Sc5NSe4 in I4/m
functional: r²SCAN
log moment slope with log volume: 0.87
hydrostatic bulk modulus: 85.0 GPa

Ti2PdAuAl2 in P-6m2
functional: r²SCAN
log moment slope with log volume: 0.61
hydrostatic bulk modulus: 142 GPa

La2FeCoGe2C in Cm
functional: r²SCAN
log moment slope with log volume: 1.77
hydrostatic bulk modulus: 81.2 GPa

Co3Te2Se2 in C2/m
functional: r²SCAN
log moment slope with log volume: 2.13
hydrostatic bulk modulus: 70.5 GPa

Fe3Rh4Ga in P4/mmm
functional: r²SCAN
log moment slope with log volume: 0.28
hydrostatic bulk modulus: 215 GPa

MnCo4Ga3 in R-3m
functional: r²SCAN
log moment slope with log volume: 1.56
hydrostatic bulk modulus: 166 GPa

ZrNiRhPt in Pmmm
functional: r²SCAN
log moment slope with log volume: 1.78
hydrostatic bulk modulus: 216 GPa

MgMnTaO6 in P4_2nm
functional: r2SCAN+U
log moment slope with log volume: 1.04
hydrostatic bulk modulus: 181 GPa

La14AlBi in P4/mmm
functional: r²SCAN
log moment slope with log volume: 2.52
hydrostatic bulk modulus: 29.8 GPa

MgCoRhGe in F-43m
functional: r²SCAN
log moment slope with log volume: 2.06
hydrostatic bulk modulus: 148 GPa

ScCo6Zn6 in Immm
functional: r²SCAN
log moment slope with log volume: 0.65
hydrostatic bulk modulus: 133 GPa

V6O11F in C2
functional: r2SCAN+U
log moment slope with log volume: 0.62
hydrostatic bulk modulus: 232 GPa